{"compound": "indium gallium sulfide (InGaS2)", "space_group": "P-6m2", "system": "+4.5% biaxial strain in the (0001) plane", "method": "PBE+D3(BJ)", "theoretical smallest direct gap [eV]": 0.263}
{"compound": "gadolinium tin germanide (Gd3SnGe4)", "space_group": "P-62c", "method": "PBE+U", "net moment [μB per atom]": 0.00}